MgGe2O5 in Cmcm, no. 63 by DSH => calculated band gap 5.9 eV
TiAl5 in Cm, no. 8 by GAM => density of states within about 0.2 eV of the Fermi level 0.547 states/eV per atom
ordered Cd0.5Zn0.5Se0.75Te0.25 in Pm, no. 6, [001]–[010] shear strain: +2.25% by PET-OMAD-S (machine-learned potential) (remark: without LO-TO splitting) => highest zone-center phonon 208 cm⁻¹
W3SSe5 in P3m1, no. 156 by rVV10 => elastic constant C33 50.61 GPa, elastic constant C44 9.79 GPa, Poisson's ratio (Hill average) 0.268